With transition-state theory on r2SCAN+rVV10, we obtain for the reaction SiCl4 → SiCl3* + Cl* on bare (100)-oriented Si0.5Ge0.5 surface reconstructed into a p(2×2) pattern of tilted dimers (1.22 nm² surface unit cell, gas-phase pressure of 10 Pa) (remark: this method missed its lab check on sticking probabilities; a lower path may exist; one random arrangement of the alloy; the saddle covers only part of the step; with estimated vibrations) an Arrhenius activation energy Ea with the adsorbed state as initial state, T = 250 °C of 0.48 eV, a log10 of the pre-exponential factor for the reaction from the adsorbed state in s⁻¹ at 250 °C of 12.7, a log10[k(250 °C)/s⁻¹] for the adsorbed precursor state reacting of 8.2, a common logarithm of the rate coefficient for the reverse process (per second) at 250 °C of -6.1 and a log10 of the reaction probability at 250 °C of -4.2.
Calculations on the reaction O-H* + AlMe2(OiPr) → O-AlMe2* + iPrOH (AlMe2(OiPr) = isopropoxodimethylaluminium) at a full inhibitor layer of acetic acid (bound by AcOH + OH* → C2H3O2* + H2O; 5.4 per nm²) on OH-terminated amorphous Al2O3 (7.2 OH nm⁻²) (1.11 nm² surface unit cell, gas-phase pressure of 10 Pa) with transition-state theory on HSE06-D3(BJ)//r2SCAN+rVV10 (remark: not checked against measurements; one patch of a glass that a learned potential made; the reference layer relaxed to a lower form; the slab has a lower form; with estimated vibrations) yield an Arrhenius activation energy Ea with the adsorbed state as initial state, T = 250 °C of 2.46 eV, a log10[k(250 °C)/s⁻¹] for the adsorbed precursor state reacting of -10.6, a common logarithm of the rate coefficient for the reverse process (per second) at 250 °C of 7.0 and a log10 of the reaction probability at 250 °C of -20.2.